First-principles data

r²SCAN gives CsSbSe2 [Cc] a formation enthalpy of -0.81 eV per atom. HSE gives K2MnSbCl [P4/nmm] a calculated Eg of 1.62 eV. optB86b-vdW predicts that SrB2H6 [R3m] has a net magnetization of 0.00 μB per atom. r²SCAN predicts that MgIn2F4 [I4/mmm] (remark: without LO-TO splitting) has a highest-frequency Γ mode without LO–TO splitting of 523 1/cm. r2SCAN+rVV10 with independent particles and HSE06's gap, at long wavelengths gives Na4Si5O12 [Ima2] (gap: HSE06, wavelength: 250, thickness: 500) an index of refraction n(λ → ∞) at the independent-particle level of 1.49 and a static birefringence Δn (IPA) of 0.008. GGA-PBEsol gives Cs3SbSe3 [P213] a frequency of the most intense Raman mode above 50 cm⁻¹ of 213 1/cm, a scattering efficiency S of the strongest band at Raman shifts above 50 cm⁻¹ of 641.8 10⁻⁹ per cm and steradian, a total Raman efficiency S_tot for shifts above 50 cm⁻¹ without LO lines of 2055.5 10⁻⁹ per cm and steradian, an area of the most intense Raman band as a percentage of the total spectral area of 31 % and a highest Γ-point phonon frequency without LO–TO splitting of 217 1/cm. r2SCAN+rVV10 predicts that InGa2Se2S [P1] has a maximum eigenvalue of the hole effective-mass tensor of 1.97 m₀, an energy separation to the next band at the valence band maximum of 1.30 eV, a minimum energy separation to the next conduction band for states near the CBM of 0.50 eV, a minimum splitting between the top two valence bands near the VBM of 1.20 eV and a mean in-plane effective mass of electrons me* of 0.16 m₀. r²SCAN predicts that TaFeSb [P63mc] has a site magnetic moment (max.) of 1.87 Bohr magnetons, a μ_0M_s of 0.00 T, a modulus of the electron spin polarization P(EF) of 0.0 % and a lowest energy among non-FM spin configurations, referenced to FM of -12 meV per magnetic atom. r²SCAN predicts that LiLuAl2 [Fm-3m] has a cell volume per atom of 19.1 Å3/atom. isotropic Eliashberg theory in PBEsol predicts that LiPdAl2 [Fm-3m] has an isotropic Eliashberg Tc of 0.0 K. r²SCAN gives NaAlF4 [Pnma] (remark: without LO-TO splitting) a highest-frequency Γ mode without LO–TO splitting of 745 1/cm. HSE gives K2Bi2Ta2WO12 [R-3] a calculated Eg of 3.69 eV. r²SCAN predicts that ordered K1.5Na1.5HTe [R-3m] has an electron DOS mass of 0.77 m₀, a smallest principal value of the conduction-band effective mass tensor of 0.43 m₀, a largest principal value of the conduction-band effective mass tensor of 0.63 m₀, a vertical energy gap from the conduction band edge to the next band up of 0.00 eV, a density of states effective mass of holes mdh of 3.15 m₀ and a hole effective mass in the lightest direction of 1.45 m₀. GGA-PBE predicts that Na5SnSb [R3m] has a net magnetization of 0.00 μB per atom. PBEsol with the coupling to phonons predicts that K2Hg7 [P-3m1] has a linear specific heat coefficient of 11.77 mJ/(mol K²). r²SCAN gives anti-Ruddlesden-Popper Ca4Sb2O [I4/mmm] a ρ of 3.90 g/cm3 and an E_coh of 4.18 eV per atom. RPBE against the same mixture gives Pd2Cu2Zn3Sn [R-3m] (compare: mixture) a RPBE formation energy with respect to the mixture of competing phases of 48 meV atom⁻¹. r²SCAN predicts that Ag2AlBSe4 [I-4] has an optical permittivity ε_opt of 7.06. r²SCAN gives CsAu2F7 [C2] a ρ of 5.33 g/cm3 and an E_coh of 2.98 eV per atom. DD-r2SCANH with spin-orbit coupling predicts that BaAu2O4 [I41/a] has a calculated Eg of 3.26 eV. GGA-PBE gives Pt2In6Te [I4/mmm] a ρ of 8.46 g/cm3, an E_hull (compound itself excluded from the hull) of 74 meV atom⁻¹, an E_coh of 3.36 eV per atom and a DOS at the Fermi level of 0.48 per eV per atom. r²SCAN gives SrYS2 [R-3m] a net magnetization of 0.00 μB per atom. HSE06, of the electrons alone, at long wavelengths gives CsPb2Ta3O10 [P4/mmm] a n_max − n_min of 0.142 and a refr. index of 2.097. r²SCAN gives MoH [Fm-3m] a net magnetization of 0.00 μB per atom.